formula  symmetry  theory  remark  excess enthalpy over a mechanical mixture of C2/m Sc3Au2Zn4 and C2/m Sc3Au2Al4 [meV per atom]
Sc3Au2Al2Zn2  Cm  HISS+SOC  doubtful: it includes the strain energy of another functional's geometry  -13.91